Simulation summary

With LDA (VWN), we obtain for CrRh2Pb (I4/mmm) (-1% biaxial strain in the (001) plane) a density of states within about 0.4 eV of the Fermi energy of 0.673 states/eV per atom and a maximum local spin moment of 2.788 Bohr magnetons.
With DFT (LDA), we obtain for AuCdTi4 (Pmmn) a density of states within about 0.4 eV of the Fermi energy of 0.945 states/eV per atom.
Calculations on PtSn2TaS8 (P2/m) with r2SCAN+rVV10 (remark: doubtful: the average over energy may be far from the value at the Fermi level itself, and can even change the other way) yield a density of states within about 0.4 eV of the Fermi energy of 0.230 states/eV per atom.
With r2SCAN+rVV10, we obtain for Pt3CrTe8 (C2/m) a density of states within about 0.4 eV of the Fermi energy of 0.273 states/eV per atom, a spin polarization ratio near the Fermi energy of -0.28 % and a maximum local spin moment of 3.139 Bohr magnetons.
With DFT (r2SCAN), we obtain for Sn2Co3Ni6Pd (P-3m1) a density of states within about 0.4 eV of the Fermi energy of 0.822 states/eV per atom, a spin polarization ratio near the Fermi energy of -45.68 % and a maximum local spin moment of 2.080 Bohr magnetons.
Calculations on WTa5Si8 (Amm2) with DFT-PBEsol yield a density of states within about 0.4 eV of the Fermi energy of 0.396 states/eV per atom.
Calculations on In4AuCoLa12 (P-62m) with hybrid DFT (HSE06) yield a density of states within about 0.4 eV of the Fermi energy of 0.954 states/eV per atom.
With DFT (r2SCAN), we obtain for MnRu2As (P4/mmm) (spins 120° spiral) a density of states within about 0.4 eV of the Fermi energy of 0.623 states/eV per atom and a maximum local spin moment of 3.583 Bohr magnetons.
With DFT (LDA), we obtain for Ba2Ru3O8 (C2/m) a density of states within about 0.4 eV of the Fermi energy of 0.669 states/eV per atom.
With vdW-DF3-opt2, we obtain for NbTe2 (niobium ditelluride) (P63/mmc) (+1% (0001) biaxial strain) a density of states within about 0.4 eV of the Fermi energy of 0.678 states/eV per atom.
Calculations on FePd2Au (P4/mmm) (spins up-up-down) with DFT (r2SCAN) yield a density of states within about 0.4 eV of the Fermi energy of 0.631 states/eV per atom, a spin polarization ratio near the Fermi energy of -16.49 %, a maximum local spin moment of 3.512 Bohr magnetons and a ΔE vs. the FM-start solution of 103.2 meV per Fe atom.
Calculations on GaAlTa16 (C2/m) with OFR2 yield a density of states within about 0.4 eV of the Fermi energy of 0.967 states/eV per atom.
With DFT (LDA), we obtain for TaNb2Mo3 (I4/mmm) (I4/mmm order with 67% unlike pairs) a density of states within about 0.4 eV of the Fermi energy of 0.709 states/eV per atom.
With mBEEF, we obtain for Fe13Ge3 (Pm-3m) (under uniaxial strain of +1.5% in the [110] direction) a density of states within about 0.4 eV of the Fermi energy of 0.672 states/eV per atom, a spin polarization ratio near the Fermi energy of -44.35 % and a maximum local spin moment of 2.763 Bohr magnetons.
Calculations on Ag2Ni4Mg5Li7 (Cm) (+0.5% (001) biaxial strain) with DFT-PBEsol yield a density of states within about 0.4 eV of the Fermi energy of 0.417 states/eV per atom, an E_strained − E_unstrained of 0.247 meV per atom and a ⟨σ∥⟩ (tension positive) of 0.537 GPa.
With DFT-PBEsol, we obtain for SnRh2Cr (I4/mmm) a density of states within about 0.4 eV of the Fermi energy of 0.570 states/eV per atom, a maximum local spin moment of 2.661 Bohr magnetons, a MAE (positive for easy axis) of -0.220 meV per atom, an E_MCA/V (easy axis positive) of -2.397 MJ/m³ and an orbital contribution to the magnetic moment of the most magnetic element of -0.002 Bohr magnetons.